Computed values

Compound & Space group & System & Functional & Remark & Result \\
\hline
(110) Ca$_{5}$PdAg$_{4}$ surface & P4/mmm & d$_{slab}$ = 10.2 Å & r2SCAN meta-GGA & - & mean distance to the nearest neighbour 2.998 Å; distance between the film's outermost nuclei 8.169 Å; shortest distance between two atoms 2.861 Å \\
(0001) Pt$_{3}$Zn$_{2}$ surface & R$\bar{3}$m & d$_{slab}$ = 10.6 Å & r2SCAN meta-GGA & - & mean distance to the nearest neighbour 2.578 Å; distance between the film's outermost nuclei 8.094 Å; shortest distance between two atoms 2.564 Å \\
ScTiIr & - & slab model of the (001) surface, around 8 Å in thickness, indices relative to the ordered structure's axes, outermost Sc exchanged for Zr & DFT (PBEsol) & - & mean distance to the nearest neighbour 2.528 Å; height between the outermost atoms 6.487 Å; distance from a replaced site to the nearest atom of the rest of the film 2.612 Å \\
(101) W$_{2}$Co surface & I4/mcm & d$_{slab}$ = 7.4 Å & r2SCAN meta-GGA & - & mean distance to the nearest neighbour 2.449 Å; distance between the film's outermost nuclei 5.750 Å; shortest distance between two atoms 2.372 Å \\
Mo$_{2}$Zn & - & slab model of the (10$\bar{1}$0) surface, approximately 12 Å thick, {211} in cubic notation, with tungsten replacing the outermost molybdenum & DFT (PBEsol) & - & mean distance to the nearest neighbour 2.528 Å; height between the outermost atoms 9.742 Å; distance from a replaced site to the nearest atom of the rest of the film 2.427 Å \\
(100) InAl$_{4}$P$_{5}$ surface & I$\bar{4}$ & d$_{slab}$ = 13.1 Å & HSE06 hybrid DFT & - & mean distance to the nearest neighbour 2.383 Å; distance between the film's outermost nuclei 12.29 Å; shortest distance between two atoms 2.331 Å \\
(100) CaNi$_{4}$Sb$_{2}$ surface & P4$_{2}$/mnm & d$_{slab}$ = 3.8 Å & r2SCAN meta-GGA & - & mean distance to the nearest neighbour 2.464 Å; distance between the film's outermost nuclei 3.475 Å; shortest distance between two atoms 2.242 Å \\
(001) VFe$_{2}$Pt$_{2}$ surface & C2/m & d$_{slab}$ = 8.5 Å & DFT (PBEsol) & doubtful & mean distance to the nearest neighbour 2.550 Å; distance between the film's outermost nuclei 7.357 Å; shortest distance between two atoms 2.521 Å \\
(010) Co$_{2}$Pt$_{4}$CuAl surface & Cm & d$_{slab}$ = 5.4 Å & r2SCAN meta-GGA & - & mean distance to the nearest neighbour 2.490 Å; distance between the film's outermost nuclei 4.215 Å; shortest distance between two atoms 2.371 Å \\
(11$\bar{2}$0) Y$_{2}$SnC surface & P6$_{3}$/mmc & d$_{slab}$ = 9.0 Å & r2SCAN meta-GGA & - & mean distance to the nearest neighbour 2.533 Å; distance between the film's outermost nuclei 7.114 Å; shortest distance between two atoms 2.316 Å \\
(11$\bar{2}$0) RuIr$_{2}$Si$_{2}$ surface & P$\bar{3}$m1 & d$_{slab}$ = 11.9 Å & r2SCAN meta-GGA & - & mean distance to the nearest neighbour 2.388 Å; distance between the film's outermost nuclei 9.871 Å; shortest distance between two atoms 2.354 Å \\
(11$\bar{2}$0) BaSrNCl surface & R3m & d$_{slab}$ = 7.9 Å & HSE06 hybrid DFT & - & mean distance to the nearest neighbour 2.572 Å; distance between the film's outermost nuclei 6.385 Å; shortest distance between two atoms 2.408 Å \\
(101) HfPd$_{5}$In$_{4}$ surface & P4/mmm & d$_{slab}$ = 9.7 Å & r2SCAN meta-GGA & - & mean distance to the nearest neighbour 2.744 Å; distance between the film's outermost nuclei 9.018 Å; shortest distance between two atoms 2.653 Å \\
(110) SrAuBi surface & F$\bar{4}$3m & d$_{slab}$ = 5.0 Å & DFT (PBEsol) & - & mean distance to the nearest neighbour 2.916 Å; distance between the film's outermost nuclei 2.782 Å; shortest distance between two atoms 2.915 Å \\
(11$\bar{2}$0) Ba$_{2}$SrZn$_{2}$Ga$_{2}$ surface & R$\bar{3}$m & d$_{slab}$ = 9.0 Å & r2SCAN meta-GGA & - & mean distance to the nearest neighbour 2.852 Å; distance between the film's outermost nuclei 7.294 Å; shortest distance between two atoms 2.469 Å \\
Li$_{2}$PbO$_{3}$ & - & slab model of the (010) surface, ~14 Å thick, outermost Pb replaced by Cr & DFT (PBEsol) & - & mean distance to the nearest neighbour 1.925 Å; height between the outermost atoms 14.59 Å; distance from a replaced site to the nearest atom of the rest of the film 1.597 Å \\
(100) Pd$_{5}$Ni$_{7}$ surface & C2/m & d$_{slab}$ = 5.8 Å & r2SCAN meta-GGA & - & mean distance to the nearest neighbour 2.496 Å; distance between the film's outermost nuclei 4.482 Å; shortest distance between two atoms 2.447 Å \\
(100) Ir$_{8}$Ni$_{3}$ surface & C2/m & d$_{slab}$ = 8.1 Å & r2SCAN meta-GGA & - & mean distance to the nearest neighbour 2.571 Å; distance between the film's outermost nuclei 7.479 Å; shortest distance between two atoms 2.548 Å \\
(100) SrNbNO$_{2}$ surface & I4cm & d$_{slab}$ = 11.1 Å & HSE06 hybrid DFT & - & mean distance to the nearest neighbour 2.002 Å; distance between the film's outermost nuclei 10.25 Å; shortest distance between two atoms 1.808 Å \\
(11$\bar{2}$0) Ag$_{3}$Cu surface & P$\bar{6}$m2 & d$_{slab}$ = 7.0 Å & r2SCAN meta-GGA & - & mean distance to the nearest neighbour 2.653 Å; distance between the film's outermost nuclei 5.699 Å; shortest distance between two atoms 2.411 Å \\
Cu8Se & I4/mmm & (100) surface, 15.6 Å film & r2SCAN meta-GGA & - & mean distance to the nearest neighbour 2.464 Å; distance between the film's outermost nuclei 15.65 Å; shortest distance between two atoms 2.364 Å \\
FeCo3Ge & Cmcm & (110) surface, 7.6 Å film & DFT (PBEsol) & - & mean distance to the nearest neighbour 2.353 Å; distance between the film's outermost nuclei 6.745 Å; shortest distance between two atoms 2.197 Å \\
(100) Mg$_{6}$CuZn surface & I4/mmm & d$_{slab}$ = 11.0 Å & r2SCAN meta-GGA & - & mean distance to the nearest neighbour 2.831 Å; distance between the film's outermost nuclei 9.264 Å; shortest distance between two atoms 2.606 Å \\
(001) CaPt$_{4}$Ge$_{2}$ surface & P4$_{2}$/mnm & d$_{slab}$ = 9.8 Å & r2SCAN meta-GGA & - & mean distance to the nearest neighbour 2.549 Å; distance between the film's outermost nuclei 8.188 Å; shortest distance between two atoms 2.434 Å \\
(11$\bar{2}$0) MgZn$_{3}$Te$_{4}$ surface & P3m1 & d$_{slab}$ = 10.8 Å & HSE06 hybrid DFT & - & mean distance to the nearest neighbour 2.640 Å; distance between the film's outermost nuclei 9.483 Å; shortest distance between two atoms 2.576 Å \\
(100) Co$_{2}$WSi$_{2}$ surface & I4/mmm & d$_{slab}$ = 3.5 Å & r2SCAN meta-GGA & - & mean distance to the nearest neighbour 2.306 Å; distance between the film's outermost nuclei 2.316 Å; shortest distance between two atoms 2.256 Å \\
(11$\bar{2}$0) NiSnBi surface & R$\bar{3}$m & d$_{slab}$ = 4.2 Å & r2SCAN meta-GGA & - & mean distance to the nearest neighbour 2.548 Å; distance between the film's outermost nuclei 2.960 Å; shortest distance between two atoms 2.511 Å \\
(001) Te surface & Pm$\bar{3}$m & d$_{slab}$ = 9.7 Å & r2SCAN meta-GGA & - & mean distance to the nearest neighbour 3.033 Å; distance between the film's outermost nuclei 6.067 Å; shortest distance between two atoms 3.033 Å \\
(100) K$_{2}$MgGeS$_{4}$ surface & C2 & d$_{slab}$ = 10.6 Å & HSE06 hybrid DFT & - & mean distance to the nearest neighbour 2.478 Å; distance between the film's outermost nuclei 9.398 Å; shortest distance between two atoms 2.139 Å \\
Ag$_{5}$Al & - & slab model of the (11$\bar{2}$0) surface, approximately 9 Å thick, {110} in cubic notation, with palladium replacing the outermost silver & DFT (PBEsol) & - & mean distance to the nearest neighbour 2.643 Å; height between the outermost atoms 7.188 Å \\
(11$\bar{2}$0) Sr$_{2}$Au$_{2}$PAs surface & P$\bar{6}$m2 & d$_{slab}$ = 4.4 Å & r2SCAN meta-GGA & - & mean distance to the nearest neighbour 2.639 Å; distance between the film's outermost nuclei 2.501 Å; shortest distance between two atoms 2.405 Å \\
LiAuS2 & C2/m & (100) surface, 6.7 Å film & HSE06 hybrid DFT & - & mean distance to the nearest neighbour 2.378 Å; distance between the film's outermost nuclei 5.113 Å \\